Simulation summary

| Formula | Space group | Case | Method | Remark | Result |
|---|---|---|---|---|---|
| α-silicon nitride | P31c, No. 159 | In_Si center, on the 6c site with 4 N neighbours at a mean 1.74 Å | HSE | not checked against measurements | maximum stable charge state 1 e |
| Al₇InN₈ | Cm, No. 8 | Nb_In center, an ordered alloy | HSE | a further charge may be stable | maximum stable charge state 2 e; minimum stable charge state 0.00 e |
| alpha-gallium oxide | R3̄c, No. 167 | Mn_Ga center | HSE | a charge may not be stable; the carriers may be the host's own; this method missed its lab check | maximum stable charge state 2 e |
| MgO (magnesium oxide) | Fm3̄m, No. 225 | Gd_Mg center | HSE | a lower state may be missing; a further charge may be stable; this method missed its lab check | maximum stable charge state 1 e; minimum stable charge state 0.00 e |
| ScAl7N8 | Cm | interstitial C, an ordered alloy | DD-RSH-CAM | a lower state may be missing; this method missed its lab check | maximum stable charge state 4 e; minimum stable charge state -2 e |
| silicon-I | - | B_Si center | DD-RSH-CAM | this method missed its lab check | maximum stable charge state 0.00 e; minimum stable charge state -1 e |
| 2H-tungsten diselenide | - | Nᵢ center | DD-RSH-CAM | a lower state may be missing; this method missed its lab check | maximum stable charge state 1 e; minimum stable charge state -1 e |
| ferroelectric orthorhombic hafnium oxide | - | Niᵢ center | HSE | a lower state may be missing; a charge may not be stable; the carriers may be the host's own; this method missed its lab check | maximum stable charge state 4 e |